Calculated properties

PET-MAD-S 1.6 (machine-learned potential) run on TiNbRu3Al3 (Pmm2) (remark: without LO-TO splitting) finished: ω_max(Γ) = 410 cm^-1
PBEsol run on Au2Li (Fd-3m), keeping the LiPt2 lattice (remark: without LO-TO splitting) finished: ω_max(Γ) = 308 cm^-1
PBEsol run on Mn5Al3 (I4/mcm) (remark: without LO-TO splitting) finished: ω_max(Γ) = 418 cm^-1
PET-OMAD-S (machine-learned potential) run on Cd3Sn3STe5 (Cm) (remark: without LO-TO splitting) finished: ω_max(Γ) = 186 cm^-1